C [Fd-3m], As on C's site next to N on C's site, charge +1, spin 1/2, about Cs symmetry, nucleus: C with 4 C at 1.49 to 1.55 Å, 1.49 Å from the atom with the most spin
functional: PBEsol on HSE06 geometries
¹³C isotropic hyperfine parameter a_iso: -7.29 MHz
b(¹³C) (where A∥ = a + 2b): 0.90 MHz
atomic spin population (Voronoi partitioning): 0.000 electrons

4H-SiC [P63mc], fluorine interstitial complexed with magnesium replacing silicon, 4H polytype, charge 0, spin 1/2, on the quasi-cubic site of Si, about Cs symmetry, nucleus: C with 4 Si at 1.87 to 1.90 Å, 2.8 Å from the atom with the most spin, mean of 2 alike
functional: r2SCAN on HSE06 geometries
remark: in a test radical the isotropic part was over 25% off the all-electron value
¹³C isotropic hyperfine parameter a_iso: 15.8 MHz
b(¹³C) (where A∥ = a + 2b): 5.77 MHz